DFT results

Compound & Space group & Method & Result \\
\hline
InCd3 & Pm-3m, No. 221 & r2SCAN meta-GGA & density of states within about 0.2 eV of the Fermi level 0.326 states/eV per atom; mean Fermi velocity 14.79 10⁵ m/s; elastic constant C11 82.80 GPa; elastic constant C12 35.79 GPa; elastic constant C44 -1.41 GPa \\
EuSnN2 & P3m1 & DFT (PBE) & density of states within about 0.2 eV of the Fermi level 1.098 states/eV per atom; mean Fermi velocity 0.856 10⁵ m/s; spin polarisation near the Fermi level 89.11 %; largest spin moment on one atom 6.341 μB \\